GaNb5Sn2 [I4/mcm, #140], oxygen interstitial (O_i); r2SCAN meta-GGA; binding energy of one added O atom 2.73 eV; volume that one added O atom takes up 7.6 Å³; change of the cell's net moment with one O atom added 0.00 μB
Li3NaO4Si [P1, #1], native oxygen interstitial (O_i); DFT-LDA; binding energy of one added O atom 0.19 eV; volume that one added O atom takes up 8.6 Å³; change of the cell's net moment with one O atom added 0.00 μB
CoGeTi [P-62m, #189], oxygen interstitial (O_i); r2SCAN meta-GGA; binding energy of one added O atom 1.95 eV; volume that one added O atom takes up 7.7 Å³; change of the cell's net moment with one O atom added 0.00 μB
GdO4Rb5 [Pmmn, #59], native oxygen interstitial (O_i); r2SCAN meta-GGA; binding energy of one added O atom 0.68 eV; volume that one added O atom takes up 4.0 Å³; change of the cell's net moment with one O atom added 0.00 μB
KLi3O4Si [I41/a, #88], native oxygen interstitial (O_i); r2SCAN meta-GGA; binding energy of one added O atom -1.01 eV; volume that one added O atom takes up 12.8 Å³; change of the cell's net moment with one O atom added 0.00 μB
Cs2O9Rb6Sb2 [C2/m, #12], native oxygen interstitial (O_i); r2SCAN meta-GGA; binding energy of one added O atom 0.99 eV; volume that one added O atom takes up 17.0 Å³; change of the cell's net moment with one O atom added 0.00 μB
β-O5PV [Pnma, #62], native oxygen interstitial (O_i); r2SCAN meta-GGA; binding energy of one added O atom -1.90 eV; volume that one added O atom takes up 12.6 Å³; change of the cell's net moment with one O atom added 2 μB
NaSr2GdO4 [Cmmm], interstitial O; r2SCAN meta-GGA; binding energy of one added O atom -0.05 eV; volume that one added O atom takes up 9.5 Å³; change of the cell's net moment with one O atom added 0.00 μB